Relaxed structures from a DFT study of As on N's site at the perfect basal screw dislocation in GaN (P63mc)

They can include metastable forms and reference structures, such as a clean host or a free molecule. Learned potentials proposed many of the starting structures, and made any amorphous part.

The defect in the perfect supercell (AsGa288N287, charge +1, net moment 1 μB), relaxed in r2SCAN:
576
Lattice="16.5425 -15.5511 0 16.5425 15.5511 0 0 0 12.7345" pbc="T T T"
N 20.229 -10.98 0.003
Ga 18.38 -10.361 0.002
N 12.864 -8.407 0
N 18.38 -8.412 0.001
N 23.894 -8.415 0.001
Ga 9.191 -7.779 0
Ga 14.703 -7.771 0.001
Ga 20.218 -7.77 0
N 9.193 -5.826 0.002
N 14.705 -5.821 0.001
N 20.218 -5.821 0
N 25.73 -5.827 -0.001
Ga 7.356 -5.191 0.003
Ga 12.867 -5.184 0.001
Ga 18.38 -5.181 0.001
Ga 23.893 -5.185 -0.001
N 7.353 -3.236 0.006
N 12.868 -3.233 0.002
N 18.38 -3.231 0.001
Ga 3.676 -2.618 -0.001
Ga 9.194 -2.597 0.004
Ga 14.706 -2.594 0.001
Ga 20.217 -2.594 0
N 9.196 -0.644 0.004
N 14.706 -0.643 0.001
N 20.217 -0.642 -0.001
Ga 7.365 -0.003 0.008
Ga 12.87 -0.006 0.002
Ga 18.38 -0.006 0
N 7.355 1.95 0.003
N 12.866 1.947 0.002
N 18.38 1.947 0.001
Ga 3.715 2.637 0.001
Ga 9.196 2.589 0.003
Ga 14.705 2.582 0.001
Ga 20.218 2.582 -0.001
N 9.19 4.541 0.001
N 14.702 4.535 0
N 20.22 4.535 -0.001
Ga 7.356 5.185 0.002
Ga 12.863 5.17 0.001
Ga 18.381 5.168 0
Ga 23.894 5.178 -0.001
N 12.857 7.122 -0.001
N 23.897 7.131 0
Ga 20.231 7.743 0.001
Ga 9.19 7.771 0
N 20.24 9.695 0
Ga 14.688 12.938 -0.001
Ga 31.852 0.123 1.544
N 15.57 -13.525 1.582
Ga 17.461 -12.975 1.6
N 11.947 -11.004 1.59
N 17.461 -11.018 1.593
Ga 15.623 -10.363 1.59
Ga 21.151 -10.344 1.595
N 10.109 -8.416 1.592
N 15.624 -8.413 1.591
N 21.14 -8.401 1.592
Ga 11.944 -7.771 1.592
Ga 17.461 -7.77 1.592
Ga 22.979 -7.77 1.593
N 6.437 -5.829 1.594
N 11.948 -5.821 1.593
N 17.462 -5.821 1.592
N 22.976 -5.821 1.592
Ga 10.111 -5.186 1.594
Ga 15.624 -5.182 1.592
Ga 21.137 -5.184 1.592
Ga 26.647 -5.191 1.591
N 4.59 -3.236 1.596
N 10.111 -3.234 1.595
N 15.624 -3.232 1.593
N 21.136 -3.233 1.591
N 26.645 -3.236 1.589
Ga 6.436 -2.598 1.596
Ga 11.95 -2.596 1.594
Ga 17.461 -2.594 1.592
Ga 22.972 -2.596 1.591
Ga 28.479 -2.602 1.587
As 0.912 -0.69 1.602
N 6.438 -0.641 1.596
N 11.951 -0.643 1.594
N 17.462 -0.642 1.592
N 22.972 -0.643 1.59
N 28.471 -0.642 1.584
Ga 4.608 0.007 1.607
Ga 10.117 -0.005 1.595
Ga 15.624 -0.006 1.593
Ga 21.134 -0.005 1.591
Ga 26.628 -0.003 1.588
N 10.11 1.947 1.595
N 15.623 1.947 1.593
N 21.137 1.947 1.591
N 26.646 1.95 1.589
N 4.596 1.96 1.597
Ga 6.446 2.594 1.597
Ga 11.949 2.583 1.594
Ga 17.461 2.582 1.592
Ga 22.974 2.584 1.591
Ga 28.478 2.598 1.587
N 6.437 4.545 1.594
N 11.945 4.535 1.593
N 17.461 4.536 1.592
N 22.98 4.535 1.591
Ga 10.109 5.178 1.593
Ga 15.622 5.168 1.592
Ga 21.141 5.165 1.592
Ga 26.648 5.183 1.591
N 10.106 7.131 1.592
N 15.619 7.124 1.592
N 21.146 7.115 1.593
Ga 17.461 7.745 1.594
Ga 11.944 7.763 1.592
Ga 22.98 7.766 1.593
N 11.944 9.719 1.591
N 17.46 9.712 1.595
Ga 15.579 10.273 1.59
Ga 21.142 10.35 1.596
N 15.563 12.214 1.586
Ga 17.457 12.581 1.603
N 18.414 -13.522 3.228
Ga 14.681 -12.92 3.205
N 14.699 -10.983 3.19
N 20.232 -10.978 3.187
Ga 12.857 -10.355 3.183
Ga 18.383 -10.363 3.184
N 12.864 -8.409 3.183
N 18.381 -8.413 3.183
N 23.894 -8.415 3.185
Ga 9.191 -7.779 3.185
Ga 14.703 -7.771 3.182
Ga 20.219 -7.771 3.186
N 9.193 -5.826 3.185
N 14.705 -5.821 3.183
N 20.218 -5.821 3.184
N 25.731 -5.827 3.183
Ga 7.356 -5.191 3.186
Ga 12.867 -5.184 3.185
Ga 18.38 -5.182 3.184
Ga 23.893 -5.185 3.184
N 7.354 -3.236 3.186
N 12.867 -3.233 3.185
N 18.38 -3.231 3.184
N 23.892 -3.233 3.183
N 29.399 -3.24 3.182
Ga 3.683 -2.611 3.2
Ga 9.195 -2.597 3.186
Ga 14.705 -2.595 3.184
Ga 20.217 -2.594 3.183
Ga 25.727 -2.598 3.182
N 3.767 -0.646 3.243
N 9.198 -0.644 3.186
N 14.706 -0.643 3.184
N 20.217 -0.643 3.183
N 25.725 -0.644 3.182
N 31.197 -0.646 3.194
Ga 7.367 -0.004 3.189
Ga 12.87 -0.006 3.185
Ga 18.38 -0.006 3.184
Ga 23.886 -0.005 3.183
Ga 29.346 0.002 3.196
N 7.356 1.949 3.189
N 12.866 1.947 3.186
N 18.38 1.947 3.184
N 23.893 1.947 3.183
N 29.398 1.953 3.183
Ga 3.715 2.636 3.197
Ga 9.197 2.588 3.187
Ga 14.704 2.582 3.185
Ga 20.218 2.582 3.184
Ga 25.727 2.59 3.182
N 9.191 4.54 3.186
N 14.702 4.535 3.184
N 20.221 4.535 3.185
N 25.734 4.541 3.183
Ga 7.357 5.185 3.186
Ga 12.863 5.17 3.185
Ga 18.382 5.167 3.185
Ga 23.894 5.177 3.184
N 12.858 7.122 3.185
N 18.384 7.123 3.188
N 23.897 7.13 3.185
Ga 14.696 7.742 3.193
Ga 20.232 7.741 3.187
Ga 9.19 7.771 3.184
N 14.689 9.692 3.201
N 20.244 9.691 3.19
Ga 18.405 10.273 3.222
Ga 12.857 10.352 3.185
N 18.415 12.212 3.235
Ga 14.696 12.932 3.174
Ga 2.011 0.115 3.424
N 15.627 -13.593 4.768
Ga 17.456 -12.918 4.803
N 11.946 -11.006 4.774
N 17.457 -10.98 4.785
Ga 21.147 -10.352 4.784
Ga 15.619 -10.346 4.782
N 10.111 -8.417 4.776
N 15.623 -8.402 4.777
N 21.139 -8.406 4.779
Ga 11.947 -7.774 4.777
Ga 17.463 -7.77 4.775
Ga 22.978 -7.773 4.777
N 6.442 -5.831 4.78
N 11.949 -5.823 4.777
N 17.462 -5.82 4.775
N 22.975 -5.822 4.775
Ga 10.112 -5.188 4.777
Ga 15.624 -5.183 4.775
Ga 21.137 -5.183 4.776
Ga 26.646 -5.191 4.776
N 4.608 -3.243 4.786
N 10.111 -3.235 4.778
N 15.623 -3.232 4.776
N 21.136 -3.232 4.775
N 26.646 -3.237 4.774
Ga 6.447 -2.603 4.784
Ga 11.95 -2.596 4.777
Ga 17.461 -2.594 4.775
Ga 22.972 -2.596 4.775
Ga 28.481 -2.605 4.776
N 0.93 -0.646 4.838
N 6.48 -0.649 4.797
N 11.952 -0.643 4.777
N 17.461 -0.642 4.775
N 22.972 -0.643 4.774
N 28.469 -0.649 4.783
Ga 4.669 0.002 4.823
Ga 10.118 -0.005 4.778
Ga 15.624 -0.006 4.776
Ga 21.134 -0.006 4.775
Ga 26.631 -0.003 4.777
Ga 32.171 0.006 4.768
N 10.111 1.948 4.779
N 15.623 1.947 4.777
N 21.137 1.947 4.775
N 26.646 1.949 4.774
N 4.612 1.957 4.788
Ga 6.452 2.598 4.785
Ga 11.95 2.585 4.778
Ga 17.462 2.581 4.776
Ga 22.974 2.585 4.775
Ga 28.478 2.595 4.778
N 6.438 4.547 4.78
N 11.946 4.537 4.778
N 17.462 4.535 4.777
N 22.979 4.537 4.775
Ga 10.111 5.179 4.777
Ga 15.621 5.163 4.779
Ga 21.14 5.169 4.779
Ga 26.648 5.183 4.775
N 10.107 7.132 4.777
N 15.62 7.114 4.781
N 21.144 7.12 4.782
Ga 17.457 7.74 4.787
Ga 11.944 7.766 4.777
Ga 22.98 7.766 4.778
N 11.941 9.721 4.777
N 17.453 9.69 4.797
Ga 15.623 10.349 4.776
Ga 21.149 10.351 4.783
N 15.629 12.314 4.765
Ga 17.473 12.936 4.778
N 18.387 -13.595 6.375
Ga 14.7 -12.957 6.366
N 14.703 -11.006 6.366
N 20.22 -11.001 6.37
Ga 12.864 -10.366 6.367
Ga 18.385 -10.35 6.373
N 12.867 -8.415 6.367
N 18.382 -8.405 6.369
N 23.894 -8.415 6.369
Ga 9.192 -7.78 6.368
Ga 14.703 -7.768 6.369
Ga 20.221 -7.767 6.37
N 9.195 -5.828 6.37
N 14.705 -5.82 6.368
N 20.218 -5.819 6.368
N 25.73 -5.826 6.367
Ga 7.359 -5.193 6.372
Ga 12.867 -5.184 6.368
Ga 18.38 -5.181 6.367
Ga 23.892 -5.186 6.367
N 7.361 -3.239 6.375
N 12.868 -3.233 6.369
N 18.379 -3.231 6.367
N 23.892 -3.234 6.367
N 29.41 -3.236 6.363
Ga 3.684 -2.604 6.373
Ga 9.2 -2.598 6.372
Ga 14.706 -2.594 6.367
Ga 20.216 -2.594 6.366
Ga 25.727 -2.598 6.366
N 3.691 -0.642 6.383
N 9.211 -0.645 6.376
N 14.707 -0.643 6.368
N 20.216 -0.643 6.366
N 25.724 -0.645 6.367
N 31.246 -0.642 6.353
Ga 1.856 0.003 6.411
Ga 7.384 -0.002 6.383
Ga 12.871 -0.006 6.369
Ga 18.379 -0.006 6.367
Ga 23.886 -0.005 6.367
Ga 29.404 -0.004 6.363
N 12.867 1.947 6.369
N 18.38 1.946 6.368
N 23.892 1.948 6.367
N 29.408 1.949 6.362
N 7.362 1.95 6.376
Ga 3.686 2.601 6.374
Ga 9.2 2.59 6.372
Ga 14.705 2.582 6.369
Ga 20.217 2.582 6.367
Ga 25.727 2.589 6.367
N 9.192 4.542 6.37
N 14.702 4.534 6.37
N 20.22 4.534 6.369
N 25.733 4.54 6.366
Ga 7.358 5.185 6.371
Ga 12.867 5.176 6.369
Ga 18.382 5.167 6.37
Ga 23.895 5.177 6.367
N 12.865 7.13 6.368
N 18.385 7.12 6.373
N 23.898 7.13 6.369
Ga 9.19 7.772 6.369
Ga 14.702 7.764 6.369
Ga 20.221 7.76 6.37
N 14.703 9.721 6.367
N 20.222 9.716 6.37
Ga 18.384 10.349 6.373
Ga 12.864 10.358 6.366
N 18.387 12.307 6.373
Ga 14.704 12.952 6.36
N 28.485 -0.645 7.949
Ga 32.157 -0.003 7.95
N 15.625 -13.6 7.955
Ga 17.459 -12.946 7.957
N 11.947 -11.009 7.956
N 17.461 -10.999 7.96
Ga 15.621 -10.36 7.957
Ga 21.142 -10.362 7.961
N 10.112 -8.418 7.959
N 15.623 -8.411 7.958
N 21.138 -8.412 7.96
Ga 11.948 -7.776 7.958
Ga 17.46 -7.766 7.959
Ga 22.976 -7.775 7.96
N 6.436 -5.83 7.962
N 11.95 -5.825 7.96
N 17.461 -5.818 7.959
N 22.973 -5.824 7.958
Ga 10.114 -5.189 7.961
Ga 15.623 -5.18 7.959
Ga 21.137 -5.182 7.959
Ga 26.649 -5.189 7.958
N 4.602 -3.238 7.965
N 10.115 -3.236 7.963
N 15.623 -3.23 7.96
N 21.135 -3.231 7.958
N 26.651 -3.236 7.956
Ga 6.443 -2.601 7.963
Ga 11.953 -2.596 7.961
Ga 17.461 -2.594 7.959
Ga 22.971 -2.596 7.957
Ga 28.487 -2.599 7.955
N 0.909 -0.653 7.957
N 6.448 -0.644 7.966
N 11.957 -0.644 7.963
N 17.462 -0.642 7.959
N 22.968 -0.644 7.955
Ga 4.618 -0.001 7.965
Ga 10.126 -0.004 7.964
Ga 15.624 -0.007 7.96
Ga 21.132 -0.006 7.957
Ga 26.644 -0.005 7.954
N 10.115 1.949 7.963
N 15.623 1.945 7.96
N 21.136 1.946 7.958
N 26.65 1.948 7.956
N 4.602 1.952 7.965
Ga 6.443 2.594 7.963
Ga 11.953 2.587 7.962
Ga 17.46 2.581 7.96
Ga 22.971 2.586 7.957
Ga 28.484 2.59 7.954
N 6.435 4.544 7.962
N 11.948 4.54 7.96
N 17.46 4.534 7.96
N 22.976 4.539 7.958
Ga 10.112 5.18 7.961
Ga 15.623 5.173 7.96
Ga 21.138 5.174 7.959
Ga 26.65 5.181 7.957
N 10.108 7.133 7.96
N 15.623 7.128 7.959
N 21.141 7.128 7.961
Ga 11.946 7.769 7.959
Ga 17.462 7.761 7.96
Ga 22.978 7.767 7.96
N 11.945 9.723 7.957
N 17.46 9.717 7.961
Ga 15.622 10.356 7.958
Ga 21.142 10.355 7.962
N 15.622 12.314 7.955
Ga 17.461 12.94 7.959
N 18.383 -13.594 9.546
Ga 14.695 -12.956 9.54
N 14.702 -11.005 9.547
Ga 12.863 -10.364 9.547
Ga 18.384 -10.349 9.546
N 18.382 -8.404 9.549
Ga 14.702 -7.767 9.548
Ga 20.22 -7.767 9.55
N 25.729 -5.827 9.548
Ga 23.892 -5.186 9.549
N 23.89 -3.235 9.548
N 29.408 -3.237 9.547
Ga 25.725 -2.598 9.545
N 25.717 -0.645 9.537
N 31.239 -0.642 9.54
Ga 1.848 0.006 9.497
Ga 7.377 -0.002 9.549
Ga 23.882 -0.004 9.544
Ga 29.396 -0.004 9.539
N 23.891 1.948 9.548
N 29.405 1.95 9.546
Ga 20.218 2.582 9.55
Ga 25.725 2.59 9.545
N 14.703 4.535 9.549
N 20.22 4.535 9.55
N 25.732 4.541 9.548
Ga 18.382 5.168 9.549
Ga 23.894 5.178 9.55
N 18.384 7.121 9.547
Ga 14.702 7.764 9.549
N 14.702 9.721 9.549
Ga 18.382 10.35 9.548
Ga 12.863 10.358 9.549
N 18.384 12.309 9.55
Ga 14.701 12.952 9.547
N 20.219 -11.001 9.554
N 12.867 -8.414 9.55
N 23.894 -8.416 9.552
Ga 9.192 -7.78 9.55
N 9.194 -5.827 9.552
N 14.705 -5.819 9.55
N 20.218 -5.819 9.55
Ga 7.358 -5.192 9.552
Ga 12.867 -5.183 9.552
Ga 18.38 -5.181 9.551
N 7.359 -3.238 9.554
N 12.868 -3.233 9.553
N 18.379 -3.231 9.551
Ga 3.681 -2.604 9.552
Ga 9.198 -2.599 9.554
Ga 14.706 -2.594 9.553
Ga 20.217 -2.594 9.551
N 3.683 -0.642 9.552
N 9.204 -0.645 9.554
N 14.707 -0.643 9.553
N 20.216 -0.643 9.55
Ga 12.872 -0.005 9.554
Ga 18.379 -0.006 9.551
N 7.359 1.949 9.554
N 12.867 1.947 9.553
N 18.38 1.946 9.551
Ga 3.683 2.602 9.551
Ga 9.199 2.59 9.553
Ga 14.705 2.582 9.551
N 9.191 4.541 9.552
Ga 7.357 5.185 9.552
Ga 12.867 5.176 9.552
N 12.865 7.13 9.55
N 23.898 7.131 9.551
Ga 9.189 7.772 9.55
Ga 20.221 7.761 9.551
N 20.221 9.718 9.553
N 15.621 -13.592 11.139
Ga 17.444 -12.91 11.111
N 11.944 -11.004 11.138
N 17.455 -10.977 11.135
Ga 21.145 -10.352 11.139
Ga 15.616 -10.342 11.132
N 10.11 -8.416 11.143
N 15.622 -8.4 11.14
N 21.138 -8.407 11.141
Ga 11.946 -7.773 11.14
Ga 17.462 -7.769 11.143
Ga 22.978 -7.773 11.143
N 6.439 -5.83 11.143
N 11.949 -5.823 11.143
N 17.462 -5.82 11.143
N 22.975 -5.823 11.142
Ga 10.111 -5.187 11.144
Ga 15.624 -5.183 11.143
Ga 21.137 -5.183 11.143
Ga 26.645 -5.191 11.14
N 4.602 -3.239 11.144
N 10.111 -3.235 11.147
N 15.624 -3.232 11.144
N 21.136 -3.232 11.142
N 26.642 -3.238 11.138
Ga 6.444 -2.605 11.145
Ga 11.95 -2.596 11.145
Ga 17.461 -2.594 11.143
Ga 22.972 -2.595 11.14
Ga 28.476 -2.604 11.133
N 0.916 -0.646 11.076
N 6.46 -0.648 11.142
N 11.951 -0.643 11.145
N 17.462 -0.642 11.143
N 22.971 -0.643 11.139
N 28.449 -0.649 11.109
Ga 4.651 0.005 11.111
Ga 10.117 -0.005 11.148
Ga 15.625 -0.005 11.144
Ga 21.134 -0.005 11.142
Ga 26.62 -0.003 11.126
Ga 32.149 0.006 11.128
N 10.111 1.948 11.146
N 15.624 1.947 11.144
N 21.137 1.947 11.142
N 26.642 1.95 11.137
N 4.605 1.954 11.142
Ga 6.449 2.597 11.143
Ga 11.95 2.585 11.144
Ga 17.462 2.582 11.143
Ga 22.973 2.585 11.141
Ga 28.473 2.597 11.13
N 6.435 4.546 11.144
N 11.946 4.537 11.142
N 17.462 4.535 11.142
N 22.978 4.538 11.142
Ga 10.11 5.179 11.144
Ga 15.622 5.164 11.14
Ga 21.14 5.17 11.14
Ga 26.647 5.184 11.14
N 10.106 7.131 11.142
N 15.62 7.115 11.137
N 21.143 7.122 11.139
Ga 17.456 7.742 11.134
Ga 11.943 7.766 11.141
Ga 22.98 7.766 11.142
N 11.94 9.72 11.137
N 17.452 9.694 11.126
Ga 15.62 10.349 11.14
Ga 21.146 10.352 11.142
N 15.624 12.315 11.145
Ga 17.465 12.934 11.142
Ga 1.981 0.139 12.458
N 18.405 -13.52 12.69
Ga 14.675 -12.913 12.702
N 14.697 -10.978 12.723
Ga 12.854 -10.354 12.73
N 23.891 -3.233 12.733
N 29.395 -3.242 12.727
Ga 25.726 -2.598 12.73
N 3.718 -0.645 12.712
N 25.723 -0.644 12.728
N 31.15 -0.647 12.676
Ga 23.884 -0.005 12.732
Ga 29.325 0.003 12.692
N 23.892 1.947 12.732
N 29.392 1.956 12.724
Ga 25.726 2.59 12.731
N 25.733 4.542 12.733
N 18.383 7.125 12.733
Ga 14.695 7.742 12.725
N 14.688 9.692 12.715
Ga 18.399 10.275 12.704
Ga 12.855 10.352 12.729
N 18.406 12.222 12.692
